Calculated properties

tetragonal AgZn2AlS4 (space group I-42m) was studied in PBEsol+D3(BJ)+U, where its theoretical minimum direct band gap equals 2.011 eV.